{"compound": "FeNi2Bi", "space_group": "P-1", "method": "r2SCAN+rVV10", "computed band gap [eV]": 0.00}
{"compound": "Na2ZrS3", "space_group": "C2/m", "method": "DFT-HSE06", "computed band gap [eV]": 2.74}
{"compound": "As2Te3", "space_group": "Cmc21", "method": "G0W0 with spin-orbit coupling", "computed band gap [eV]": 1.37, "experiment": "As2Te3 (monoclinic, C2/m): band gap = 1.0 eV (0 K)"}
{"compound": "SrLaCuN2", "space_group": "Pnma", "method": "DFT-r2SCAN", "computed band gap [eV]": 0.29}
{"compound": "Y2Zn2O5", "space_group": "C2/c", "method": "DFT-r2SCAN", "computed band gap [eV]": 3.14}
{"compound": "Cu3VO6", "space_group": "P-1", "method": "DFT-HSE06", "computed band gap [eV]": 2.21}
{"compound": "Ti2NiAl3", "space_group": "P63/mmc", "method": "DFT-r2SCAN", "computed band gap [eV]": 0.00}
{"compound": "Al2W3N6", "space_group": "Cm", "method": "DFT-r2SCAN", "computed band gap [eV]": 0.67}
{"compound": "Bi3NiO6", "space_group": "P1", "method": "r2SCAN+U+rVV10", "computed band gap [eV]": 1.42}
{"compound": "ZnPtS2", "space_group": "P2/m", "system": "spin-restricted", "method": "r2SCAN+rVV10", "computed band gap [eV]": 1.23}
{"compound": "WO", "space_group": "P42/mmc", "method": "r2SCAN+U", "computed band gap [eV]": 0.36}
{"compound": "Sn2BiF", "space_group": "P1", "method": "r2SCAN+rVV10", "remark": "without spin-orbit coupling", "computed band gap [eV]": 0.18}